Simulation summary

[HSE06+BSE] trigonal H2Ca2O3 (No. 164), +0.8% uniaxial strain along [11-20]: reflectivity at 589 nm = 8.765 %, refractive index at a wavelength of 589 nm = 1.841
[OFR2] trigonal Ru2BiO6 (No. 162): reflectivity at 589 nm = 19.86 %, refractive index at a wavelength of 589 nm = 2.420, k (589 nm) = 0.618, refractive index at a wavelength of 193 nm = 1.859, k (193 nm) = 1.664